First-principles data

formula, system, theory, remark, magnetic moment of the Co impurity [μB]
Co at the Σ5 (310)[001] symmetric tilt grain boundary of Ir (fcc), "substituting for Ir, 1.07 solute atoms per nm²", PBEsol, the solute's site lies off the boundary plane; the functionals differ on the solute's moment, 1.15
Co substituting for Ru at the Σ5 (210)[001] symmetric tilt grain boundary in CsCl-type RuAl, 2.51 solute atoms per nm², LDA, -, 1.24